First-principles data

HSEsol run on 2H delafossite copper(I) aluminate, (10-10)-plane biaxial strain: +1.6%, cell clamped out of plane finished: lowest ω_opt(Γ) (< 0 if imaginary) = 80.11 1/cm
DFT (r2SCAN) run on SrMgZn2Ge2 (space group #164) finished: lowest ω_opt(Γ) (< 0 if imaginary) = 48.91 1/cm
PET-OMAD-S+D3(BJ) (machine-learned potential) run on MgCd3SeTe3 (space group P3m1) finished: lowest ω_opt(Γ) (< 0 if imaginary) = 21.53 1/cm, average lattice thermal conductivity at 300 K = 2.778 W/m-K, phonon thermal conductivity perpendicular to the c-axis at 300 K = 3.001 W/m-K, κL along the c axis at 300 K = 2.331 W/m-K, average lattice thermal conductivity of the isotopically pure crystal at 300 K = 2.816 W/m-K
MACE-MPA-0+D3(BJ) (machine-learned potential) run on Ag2ThBr6 (space group P-31m) finished: lowest ω_opt(Γ) (< 0 if imaginary) = 17.53 1/cm
DFT (r2SCAN) run on KMg4Sb3 (space group #166), (0001)-plane biaxial strain: +3%, cell clamped out of plane finished: lowest ω_opt(Γ) (< 0 if imaginary) = 47.59 1/cm
PBEsol+D3 run on ordered Cs1.5Na1.5P (space group #166) finished: lowest ω_opt(Γ) (< 0 if imaginary) = 41.23 1/cm
DFT (r2SCAN) run on ordered InAs0.8Sb0.2 (space group #160), -1.5% uniaxial deformation along [11-20] finished: lowest ω_opt(Γ) (< 0 if imaginary) = 28.16 1/cm
DFT (PBEsol) run on ScAl2N3 (space group #119) finished: lowest ω_opt(Γ) (< 0 if imaginary) = 207.9 1/cm, mean clamped-ion dielectric constant = 5.560, average lattice thermal conductivity at 300 K = 89.00 W/m-K, phonon thermal conductivity perpendicular to the c-axis at 300 K = 110.5 W/m-K, average lattice thermal conductivity of the isotopically pure crystal at 300 K = 89.07 W/m-K, n∞ (orientational average) = 2.358
DFT (PBEsol) run on Be4CdTe5 (space group #119), +0.8% uniaxial deformation along [001] finished: lowest ω_opt(Γ) (< 0 if imaginary) = 39.74 1/cm
HISS run on TaMo2Mn (space group Immm) finished: lowest ω_opt(Γ) (< 0 if imaginary) = 159.3 1/cm
hybrid DFT (HSE06) run on GaBP2 (space group P3m1), +3% biaxial strain in the (0001) plane, other dimensions held finished: lowest ω_opt(Γ) (< 0 if imaginary) = 76.11 1/cm
MACE-MPA-0 (machine-learned potential) run on KAuO (space group I4/mmm) finished: lowest ω_opt(Γ) (< 0 if imaginary) = 38.50 1/cm
rVV10 run on ClF (space group P21/c) finished: lowest ω_opt(Γ) (< 0 if imaginary) = 51.11 1/cm
DFT (r2SCAN) run on SbRh3 (space group #221), -1.2% (001) biaxial strain finished: lowest ω_opt(Γ) (< 0 if imaginary) = 114.9 1/cm
PET-OMat-S (machine-learned potential) run on Zr4S7Te (space group R3m) finished: lowest ω_opt(Γ) (< 0 if imaginary) = 56.47 1/cm
DFT (r2SCAN) run on Ag3TiF7 (space group #160), -1% uniaxial deformation along [11-20] finished: lowest ω_opt(Γ) (< 0 if imaginary) = 65.64 1/cm, mean clamped-ion dielectric constant = 3.451, n∞ (orientational average) = 1.858
SevenNet-l3i5 (machine-learned potential) run on LiSi2P3 (space group #44), under +1.5% shear between [001] and [100] finished: lowest ω_opt(Γ) (< 0 if imaginary) = 99.51 1/cm
DFT (r2SCAN) run on Lu7InO12 (space group #6) finished: lowest ω_opt(Γ) (< 0 if imaginary) = -50.29 1/cm, mean clamped-ion dielectric constant = 4.614, n∞ (orientational average) = 2.148
SevenNet-0 (machine-learned potential) run on CsPdCl3 (space group #12) (remark: doubtful: it relaxed to a cell whose proportions differ from the given one's by over 8%) finished: lowest ω_opt(Γ) (< 0 if imaginary) = 16.50 1/cm
HSEsol run on iron disilicide (space group #225), -1% (111) biaxial strain finished: lowest ω_opt(Γ) (< 0 if imaginary) = 303.2 1/cm
HSE06+D3 run on ScSeF (space group #12), +1.5% (001) biaxial strain finished: lowest ω_opt(Γ) (< 0 if imaginary) = 86.67 1/cm
MACE-MPA-0+D3(BJ) (machine-learned potential) run on Cd3Zn4Se7 (space group #160), +1% (0001) biaxial strain finished: lowest ω_opt(Γ) (< 0 if imaginary) = 18.23 1/cm
DFT (r2SCAN) run on TiFe2Cr (space group P4/mmm) (remark: doubtful) finished: lowest ω_opt(Γ) (< 0 if imaginary) = 177.7 1/cm
rVV10 run on tin monotelluride (space group #186) finished: lowest ω_opt(Γ) (< 0 if imaginary) = 19.90 1/cm